Calculated properties

## Zn2SSe (P-4m2), (001) plane strained biaxially by -3%
DFT-PBE results
total energy per atom referenced to zero strain: 11.19 meV per atom
average of the two in-plane principal stresses (tension taken as positive): -2.617 GPa